DFT results

amorphous LaAlO3 network, reaction Al-O + H2 → Al-H + H-O of one molecule with one Al-O bond, at one 1.71 Å bond picked for a low product, with the attacked Al bonded to 4 O, and the leaving O to 1 Al and 2 La at angles of 128° and 130° to the bond, in the product / r2SCAN+rVV10 (remark: a learned potential made the glass; other bonds change too; the molecule splits at another bond first; the attacked bond doesn't fully break) / net charge on the attacked Al by Bader partitioning 2.46 e / Bader charge of the leaving oxygen -1.49 e / q_Bader(attacking H of the molecule) -0.72 e / Bader charge on the transferred H atom 0.64 e